crystal  system  functional  remark  result
cleavage of the SiF2-Si back bond (the Si-Si bond) by water with H3PO4 as helper on an edge of a ten-atom Si cluster capped with H, representing a Si(100) face, in aqueous solution  plus 3 explicit H2O, etchant conc. 1 M, proceeding associatively on a path other than the lowest found  ωB97M-V/SMD//B3LYP-D4  this method missed its lab check  overall free-energy barrier ΔG‡ (25 °C, largest climb from the reactants or any earlier minimum) 79.4 kJ/mol
cleavage of the Si–O bond by aqueous OH⁻ in the SiF3-OSiH3 cluster model of SiO2  plus 4 explicit H2O, etchant conc. 1 M, proceeding associatively on a path other than the lowest found  r²SCAN-D4/SMD//B3LYP-D4  this method missed its lab check; rough, as a constrained structure stands in for a saddle  overall free-energy barrier ΔG‡ (25 °C, largest climb from the reactants or any earlier minimum) 55.8 kJ/mol
oxidation of In(OH)2(H2O)-PH2 (cluster representation of InP) at its In–P bond by the aqueous H2O2/H3O⁺ system  3 extra waters included explicitly, relative to the preassociated etchant at 1 M, multistep oxidation path  ωB97M-V/SMD//B3LYP-D4  this method missed its lab check; probably too high, as this functional overestimates saddles with a long O-O bond; the metal has fewer neighbors than in many solids, so may react far more easily than its film; the metal may hold too few waters; ωB97M-V's barriers on metals are below measured ones  overall free-energy barrier ΔG‡ (25 °C, largest climb from the reactants or any earlier minimum) 109.8 kJ/mol; log10(k_Eyring/s⁻¹) per bond at 25 °C with 1 mol/L pre-associated etchant -6.4
the aqueous cleavage of the Si-O bond of SiF3-OSi(OH)3 (a cluster model of SiO2) by H3PO4 with H3O⁺  3 further explicit waters, etchant at 1 mol/L, its parts already together, an alternative to the lowest path found, associative path  PBE0-D3(BJ)/SMD//B3LYP-D4  this method missed its lab check  overall free-energy barrier ΔG‡ (25 °C, largest climb from the reactants or any earlier minimum) 57.4 kJ/mol
Si cluster model SiH2(SiH3)-H undergoing Si-H oxidation by peroxyacetic acid in water  3 additional explicit water molecules, 1 M etchant, single-step oxidation  ωB97M-V/C-PCM//B3LYP-D4  this method missed its lab check  overall free-energy barrier ΔG‡ (25 °C, largest climb from the reactants or any earlier minimum) 152.7 kJ/mol; per-bond log10 TST rate (rate in s⁻¹) for 1 M etchant at T = 25 °C -14.0
V-O bond breaking by H2O in the water-solvated VO(OH)2-OVO(OH)2 cluster model of V2O5  +3 explicit H2O, pure H2O, hydrolysis  PBE0-D3(BJ)/SMD//B3LYP-D4  this method missed its lab check; the metal has fewer neighbors than in many solids, so may react far more easily than its film; the metal may hold too few waters; ωB97M-V's barriers on metals are below measured ones; forms with a further bridge, which can be much lower, were left out  overall free-energy barrier ΔG‡ (25 °C, largest climb from the reactants or any earlier minimum) 56.1 kJ/mol; log10(k_Eyring/s⁻¹) per bond at 25 °C in pure water 3.0
aqueous cleavage of the Si-O bond of SiF-O at a corner of the cube Si8O12, whose other corners bear H (a cluster model of SiO2) by water (helped by H3PO4)  3 additional explicit H₂O, etchant at 1 mol L⁻¹, associative reaction path  PBE0-D3(BJ)/SMD//B3LYP-D4  this method missed its lab check  overall free-energy barrier ΔG‡ (25 °C, largest climb from the reactants or any earlier minimum) 71.5 kJ/mol; per-bond log10 TST rate (rate in s⁻¹) for 1 M etchant at T = 25 °C 0.3
aqueous cleavage of the Si-O bond of Si(OH)3-OAs(OH)2 (a cluster model of arsenic-doped oxide) by F⁻ with NH4⁺  3 extra explicit H2O, [preassociated etchant] = 1 M, associative mechanism  r²SCAN-D4/SMD//B3LYP-D4  this method missed its lab check  overall free-energy barrier ΔG‡ (25 °C, largest climb from the reactants or any earlier minimum) 40.7 kJ/mol; log10(k_Eyring/s⁻¹) per bond at 25 °C with 1 mol/L pre-associated etchant 5.7
the aqueous cleavage of the Si-N bond of Si(CH3)(OH)2-NHSiH3 (a cluster model of SiCN) by H2F3⁻  3 further explicit waters, etchant at 1 mol/L, an alternative to the lowest path found, associative path  PBE0-D3(BJ)/SMD//B3LYP-D4  this method missed its lab check; ωB97M-V's Si-N barriers are far below those from measured etch rates  overall free-energy barrier ΔG‡ (25 °C, largest climb from the reactants or any earlier minimum) 61.2 kJ/mol
SiH3-SiH3/HF2⁻ etch reaction (silicon cluster model, Si-Si bond breaking, aqueous)  no explicit water beyond the model, etchant concentration 1 mol·L⁻¹, associative mechanism  r²SCAN-D4/SMD//B3LYP-D4  this method missed its lab check; B3LYP-D4 and ωB97M-V disagree, so the saddle may be misplaced; with so few waters the barrier may be far off  overall free-energy barrier ΔG‡ (25 °C, largest climb from the reactants or any earlier minimum) 72.3 kJ/mol; per-bond log10 TST rate (rate in s⁻¹) for 1 M etchant at T = 25 °C 0.1
acidic Sc–N hydrolysis (cluster: ScF2(H2O)-NHSc(OH)2(H2O), model for: ScN, etchant: aq. H3O⁺)  3 extra explicit H2O, [etchant] = 1 M, hydrolysis pathway  r²SCAN-D4/SMD//B3LYP-D4  this method missed its lab check; the metal has fewer neighbors than in many solids, so may react far more easily than its film; the metal may hold too few waters; ωB97M-V's barriers on metals are below measured ones; forms with a further bridge, which can be much lower, were left out  overall free-energy barrier ΔG‡ (25 °C, largest climb from the reactants or any earlier minimum) 46.9 kJ/mol; per-bond log10 TST rate (rate in s⁻¹) for 1 M etchant at T = 25 °C 4.6
the aqueous oxidation of the Si-Si bond of Si(OH)3-SiH2PH2 (a cluster model of phosphorus-doped silicon) by peracetic acid  3 further explicit waters, etchant at 1 mol/L, multistep oxidation  ωB97M-V/SMD//B3LYP-D4  this method missed its lab check  overall free-energy barrier ΔG‡ (25 °C, largest climb from the reactants or any earlier minimum) 75.4 kJ/mol; per-bond log10 TST rate (rate in s⁻¹) for 1 M etchant at T = 25 °C -0.4; decimal logarithm of the second-order Eyring rate coefficient per bond in dm³ mol⁻¹ s⁻¹ at 25 °C and infinite dilution -0.4
Si-Si scission by OH⁻(aq) (Si model cluster: Si(SiH3)(OH)2-SiH3)  cluster-continuum, 1 added explicit waters, etchant at 1 M, addition–elimination via an adduct  PBE0-D3(BJ)/SMD//B3LYP-D4  this method missed its lab check; with so few waters the barrier may be far off  overall free-energy barrier ΔG‡ (25 °C, largest climb from the reactants or any earlier minimum) 46.9 kJ/mol; per-bond log10 TST rate (rate in s⁻¹) for 1 M etchant at T = 25 °C 4.6
aqueous oxidation of the Si-Sb bond of SiH2(OH)-SbH2 (a cluster model of antimony-doped silicon) by H2O2 with HF  3 additional explicit water molecules, 1 M preassociated etchant, single-step oxidation  PBE0-D3(BJ)/SMD//B3LYP-D4  this method missed its lab check  overall free-energy barrier ΔG‡ (25 °C, largest climb from the reactants or any earlier minimum) 81.0 kJ/mol; log10(k_Eyring/s⁻¹) per bond at 25 °C with 1 mol/L pre-associated etchant -1.4
H2O attack on the Si–Si bond of the silicon model cluster SiH3–SiH3 in aqueous solution  associative mechanism, in pure water, 4 extra water molecules treated explicitly  PBE0-D3(BJ)/SMD//B3LYP-D4  this method missed its lab check  overall free-energy barrier ΔG‡ (25 °C, largest climb from the reactants or any earlier minimum) 123.1 kJ/mol; log10(k_Eyring/s⁻¹) per bond at 25 °C in pure water -8.8
H3PO4-assisted hydrolysis of the Si–O bond in Si(OH)3-OGa(OH)2(H2O) (gallium silicate cluster model) in aqueous solution  3 additional explicit H₂O, etchant at 1 mol L⁻¹, associative reaction path  r²SCAN-D4/SMD//B3LYP-D4  this method missed its lab check; B3LYP-D4 and ωB97M-V disagree, so the saddle may be misplaced; the metal has fewer neighbors than in many solids, so may react far more easily than its film; the metal may hold too few waters; forms with a further bridge, which can be much lower, were left out  overall free-energy barrier ΔG‡ (25 °C, largest climb from the reactants or any earlier minimum) 62.9 kJ/mol; per-bond log10 TST rate (rate in s⁻¹) for 1 M etchant at T = 25 °C 1.8